GaSe, sheet, -3% uniaxial strain in its plane, at right angles to a shortest lattice vector; r2SCAN+D3(BJ)-ATM; ionization potential: 6.10 eV
SnPS3, sheet; optB86b-vdW; ionization potential: 5.95 eV
SnMgO2, atomically thin sheet, uniaxial strain of +1.5% parallel to the shortest primitive vector; PBE+D3 (remark: doubtful); ionization potential: 3.54 eV
Hf2SSe3, atomically thin sheet; HSE06@PBE; ionization potential: 6.17 eV
GaS, atomically thin sheet; PBE; ionization potential: 6.22 eV
Cd2ZnCl6, atomically thin sheet; PBEsol; ionization potential: 7.93 eV
HfTe2I2, atomically thin sheet; HSE06; ionization potential: 5.77 eV
MgSn2O3, atomically thin sheet, +4% uniaxial strain along the shortest lattice vector, other dimensions fixed; r²SCAN; ionization potential: 5.09 eV